Simulation summary

With r²SCAN+rVV10, we obtain for Si(111), with one OH on each top Si atom, after replacing 0.9 OH per nm² by F (1.15 nm² cell) (remark: from a provisional projection) a mean F-Si ICOHP for added F bonded to 1 Si of -7.79 eV and an avg. F-Si bond order from ICOBI, added F on 1 Si of 0.63.